DFT results

| formula | space group | case | functional | remark | result |
|---|---|---|---|---|---|
| Al4IrNi2Pt | I4mm | - | HSE | - | computed band gap 0.00 eV |
| In2O5Sr3Te | P4/mmm | - | GGA-PBEsol | - | isotropic shear modulus μ (Hill approximation) 32.61 GPa; Young's modulus E in the Hill approximation 86.44 GPa; elastic constant C11 146.4 GPa; elastic constant C12 111.6 GPa; elastic constant C13 46.38 GPa; elastic constant C33 93.98 GPa |
| Ca2O4Ti | I4/mmm | - | GGA-PBEsol | - | computed minimum direct band gap 2.175 eV |
| Hf2KO6Pb | C2/c | - | GGA-PBEsol | - | average volume per atom 17.4 Å³ per atom |
| CsRbNiCl5 | Imm2 | - | GGA-PBEsol | - | max. atomic spin moment ms 0.644 μB |
| Pt3S3SeTe2 | P3m1 | - | rev-vdW-DF2 | - | average volume per atom 20.5 Å³ per atom |
| Mg4PdCu3 | P4/mmm | - | HSE | - | enthalpy of formation -0.30 eV atom⁻¹ |
| Ga2Gd | P6/mmm | ε_[1-100] = +1%, uniaxial | GGA-PBEsol | - | magnetic moment 2.38 Bohr magnetons per atom |
| Fe8GaGe2 | Immm | - | GGA-PBEsol | doubtful: it relaxed to a cell whose proportions differ from the given one's by over 8% | average DOS within approximately ±0.4 eV of the Fermi level 0.821 states/eV per atom; spin polarisation in the vicinity of the Fermi level -48.15 %; isotropic shear modulus μ (Hill approximation) 63.47 GPa; Young's modulus E in the Hill approximation 170.2 GPa; max. atomic spin moment ms 2.338 μB; polycrystalline Poisson's ratio ν (Hill average) 0.341 |
| ordered Si0.5Ge0.5S2 | P2221 | - | HSE | - | average volume per atom 23.5 Å³ per atom |
| Mo6P4Zr | P-6m2 | - | SevenNet-0 (machine-learned potential) | - | average volume per atom 15.1 Å³ per atom |
| NbP2 | C2/m | (001) in-plane biaxial strain of +2% | PET-MAD-S 1.6+D3(BJ) (machine-learned potential) | - | E(ε) − E(0) 9.835 meV per atom; average in-plane stress (σxx + σyy)/2 (tensile > 0) 4.828 GPa |
| Al5Co2NiPt2 | Amm2 | ε_[010] = -1.2%, uniaxial | HSE | - | average DOS within approximately ±0.2 eV of the Fermi level 0.200 states/eV per atom; spin polarisation in the vicinity of the Fermi level 12.73 % |
| ReS8Sn2V | Imm2 | - | rVV10 | - | enthalpy of formation -0.42 eV atom⁻¹ |
| ordered Zr0.75Ti0.25Sb0.5As0.5 | P-6m2 | - | r²SCAN | - | enthalpy of formation -1.07 eV atom⁻¹ |
| Cs3MnO4 | I-42m | - | r²SCAN | - | average volume per atom 24.0 Å³ per atom |
| CrSi6V2 | C222 | - | OFR2 | doubtful: it includes the strain energy of another functional's geometry | enthalpy of formation -0.38 eV atom⁻¹ |
| ilmenite MgO3Sn | - | - | GGA-PBEsol | - | bulk modulus B 152 GPa |
| KZr2PbO6 | C2/c | - | r²SCAN | - | enthalpy of formation -2.67 eV atom⁻¹ |
| Mg3MnO4 | Cmmm | using the Mg3CuO4 cell parameters | HSE | - | max. atomic spin moment ms 4.314 μB |
| LuNOV | P4/mmm | biaxially strained by +4.5% in the (001) plane, cell otherwise fixed | PBEsol+DMFT | - | max. long-lived d moment (PM state) 2.849 μB; max. d-shell μ_inst 2.944 μB |
| C6I6 | P21/c | - | BEEF-vdW | - | reciprocal of the direction-averaged inverse hole effective mass 2.767 m_e |
| ZrIr2Co | P4/mmm | -3.6% biaxial strain in the (100) plane | mBEEF | - | average volume per atom 13.6 Å³ per atom |
| S4Sn3Te4V | P3m1 | - | r2SCAN+rVV10 | - | magnetic moment 0.10 Bohr magnetons per atom |